Simulation summary

r²SCAN+rVV10 predicts that HCl adsorbed on hydroxylated monoclinic ZrO₂(-111) with 4.5 × 10¹⁴ bridging OH per cm² (coverage 0.75 per nm², reacted: split into Cl (on Zr) and H (on O), 1 Cl-H bond opened) has a shortest bond from adsorbate Cl to surface Zr of 2.60 Å, a shortest bond from adsorbate H to surface O of 0.99 Å and a shortest hydrogen bond (O-H···Cl, from the surface's H to the acceptor) of 2.14 Å.